Simulation summary

1. GaAlNAs in Pmc2₁, no. 26: DFT-PBE E_form -0.43 eV/atom
2. GaAlN2 in R3m: PET-OMat-S (machine-learned potential) E_form -0.97 eV/atom
3. half-Heusler LuPtBi in F-43m: DFT (LDA) E_form -1.01 eV/atom
4. SnSi in I-4m2: DFT-PBEsol E_form 0.14 eV/atom
5. zirconium chloride in P2/c, no. 13: PET-OMat-S+D3(BJ) (machine-learned potential) E_form -2.11 eV/atom; vs observed: formation enthalpy -980 kJ/mol (monoclinic)
6. Zr₃PtSe₈, ultrathin sheet: PET-MAD-S 1.6 (machine-learned potential) E_form -1.17 eV/atom
7. Hf₂TiN₂ in P2/m, no. 10: DFT-PBE E_form -1.59 eV/atom
8. BaSbCl in Cc, no. 9: DFT-PBEsol (remark: doubtful: it includes the strain energy of another functional's geometry) E_form -1.08 eV/atom
9. Ti₄NbRuC₃N₃ in Pm, no. 6: PET-MAD-S 1.6 (machine-learned potential) E_form -1.09 eV/atom
10. NbSSe in P3̄m1, no. 164, ultrathin sheet, 1 layer thick: PBE+D3(BJ) E_form -0.89 eV/atom
11. CsRbAgInCl6 in F-43m: PET-OMat-S (machine-learned potential) E_form -1.54 eV/atom
12. PdAuSn₈ in C222, no. 21: DFT-PBE E_form -0.15 eV/atom